Crystal & Symmetry & Functional & Result \\
\hline
C$_{6}$H$_{20}$CuNiO$_{16}$ & P-1, #2 & r2SCAN+U+rVV10 & bulk elastic modulus 29 GPa \\
Pt$_{5}$Ni$_{5}$La$_{2}$ & Pmmm, #47 & r²SCAN & formation energy per atom -0.58 eV per atom \\
orthorhombic calcium bromide & - & r2SCAN+rVV10 shifted to the HSE06 gap & direct absorption onset at α = 1 μm⁻¹ 6.28 eV; theoretical energy difference ΔE (absorption onset minus band gap) 0.35 eV; direct absorption onset at α = 10 μm⁻¹ 6.69 eV; absorption coefficient at 589 nm from direct transitions 0.00 per μm; ideal solar conversion efficiency of a 0.5 micron thick PV cell without phonon-assisted absorption 0.0 % \\
C$_{24}$H$_{20}$FeN$_{10}$O$_{2}$ & P-1, #2 & r2SCAN+rVV10 & formation energy per atom -0.04 eV per atom \\
AlIr$_{2}$Co$_{2}$Ti$_{2}$Mg & P-4m2, #115 & r²SCAN & titanium 3d occupation number per atom 2.9; titanium 3d band centre (filled states only, Fermi level at zero) -2.50 eV; cobalt 3d occupation number per atom 7.9; cobalt 3d band centre (filled states only, Fermi level at zero) -1.91 eV; iridium 5d occupation number per atom 8.2; iridium 5d band centre (filled states only, Fermi level at zero) -3.31 eV \\
Ca3GaP3 & Pnma & r2SCAN shifted to the HSE06 gap & static refractive index n(0) 2.89; ion-clamped dielectric constant 8.33; optical constant n at 589 nm 3.31; double refraction at long wavelengths 0.054; birefringence at a wavelength of 589 nm 0.023; direct absorption onset at α = 1 μm⁻¹ 1.78 eV \\
HoMoO4Br & P-1 & r2SCAN shifted to the HSE06 gap & refractive index at 589 nm for light polarized at 12° to b 2.01; refractive index at 589 nm in a direction 17° from the a axis 2.10; index of refraction at 589 nm for light polarized perpendicular to the ab-plane 2.14 \\
Zn$_{2}$Pd$_{2}$Mg & P4/mbm, #127 & r²SCAN & magnitude of C$_{Q}$(Pd) 81.0 MHz; position of the highest-frequency peak in the palladium NQR spectrum 23.0 MHz; zinc electric field gradient (V$_{zz}$) -3.56 ×10²¹ V/m²; η$_{Q}$(Zn) 0.31; magnitude of C$_{Q}$(Zn) 10.5 MHz; position of the highest-frequency peak in the zinc NQR spectrum 3.09 MHz \\
Al$_{2}$AuNi & P4/mmm, #123 & r²SCAN & Ni 3d PDOS at E$_{F}$ (states/eV/Ni atom) 0.25; Au 5d PDOS at E$_{F}$ (states/eV/Au atom) 0.060; Al 3p PDOS at E$_{F}$ (states/eV/Al atom) 0.19 \\
Ba2Cu2SbAs & P-6m2 & r2SCAN+rVV10 & free-carrier plasma frequency 1.16 eV; rms band velocity at the Fermi level 3.45 ×10⁵ m/s; electrical resistivity times electron MFP 135 ×10⁻¹⁶ Ω m²; plasma frequency along the direction where it is lowest 0.67 eV; maximum plasma energy ħω_p 1.34 eV; ρλ product along the best axis 106 ×10⁻¹⁶ Ω m² \\
WGaSr$_{2}$O$_{6}$ & P2$_{1}$/c, #14 & r2SCAN+U & ρ 7.16 g/cc \\
C10H12AgN3O6 & P-1 & r2SCAN+rVV10 & effective electron mass at 5° to the [01−1] direction 1.4 m_0; effective electron mass at 11° to the [011] direction 12 m_0; electron eff. mass (8° off the (100) normal) 40 m_0 \\
C$_{9}$H$_{14}$O$_{4}$S & P-1, #2 & r2SCAN+rVV10 & theoretical band gap E$_{g}$ 4.25 eV \\
NH4CsF2 & Pnma & r2SCAN shifted to the HSE06 gap & real part of the refractive index for E ∥ a at 589 nm 1.46; refractive index for 589 nm light polarised parallel to the b-axis 1.47; refractive index n$_{c}$ at 589 nm 1.47 \\
Zn$_{4}$WTi$_{5}$ & P4/mmm, #123 & r²SCAN & average QTAIM charge of Ti 1.13 e; average QTAIM charge of W -1.40 e; average QTAIM charge of Zn -1.06 e \\
C$_{6}$H$_{9}$N$_{3}$OS & P2$_{1}$/c, #14 & r2SCAN+rVV10 & hole effective mass at 9 degrees from the crystallographic c direction 9.9 m_0; effective mass of holes in the b direction 16 m_0; valence-band hole effective mass at an angle of 9° to the reciprocal axis a* 37 m_0 \\